Crystal	Case	Theory	Remark	⁸⁹Y isotropic hyperfine coupling constant [MHz]	A_dip(⁸⁹Y) (A∥ = A_iso + 2A_dip) [MHz]
cubic yttrium sesquioxide	substitutional Zn on the Y site, charge -2, spin 1/2, on the Y site with 6 O at a mean 2.28 Å, about C1 symmetry, nucleus: Y with 6 O at 2.25 to 2.35 Å, 3.17 Å from the atom with the most spin	DD-PBE0 on HSE06 geometries	this charge is never the stable one; the isotropic part lacks core polarization	-21.2	-2.32